DFT results

r2SCAN+rVV10 predicts that the (011̄8) InAsTe₃ surface in R3m has a γ_surf of 0.33 J/m².